{"compound": "Cu5InO4", "space_group": "P2/c, #13", "method": "r²SCAN", "volume [Å³ per atom]": 13}
{"compound": "Cu5Si3", "space_group": "P-3m1, #164", "method": "r²SCAN", "net magnetic moment [μB per atom]": 0.0}
{"compound": "Be2CN2O", "space_group": "Pmc21, #26", "method": "HSE", "calculated band gap [eV]": 1.5}
{"compound": "CuGa3O5", "space_group": "C2/m", "method": "r²SCAN", "volume [Å³ per atom]": 11}
{"compound": "O6Se2Si", "space_group": "P63mc, #186", "method": "r²SCAN", "volume [Å³ per atom]": 13}
{"compound": "B34O9S28", "space_group": "P1, #1", "method": "r²SCAN+rVV10", "formation energy [eV per atom]": -0.9}
{"compound": "Ge5Mn3Zn2", "space_group": "Cmcm, #63", "method": "r²SCAN", "volume [Å³ per atom]": 17}
{"compound": "Na4CaCd3Zr2O10", "space_group": "P-1", "system": "gap: HSE06, wavelength: 589, thickness: 500", "method": "r²SCAN with independent particles and HSE06's gap", "spread of the onset of absorption between polarisations [eV]": 0.37, "absorption coefficient at 589 nm [per μm]": 0.00, "limiting solar efficiency of a film 500 nm thick [%]": 0.0, "electronic permittivity by independent particles": 3.68, "Abbe number": 31.9}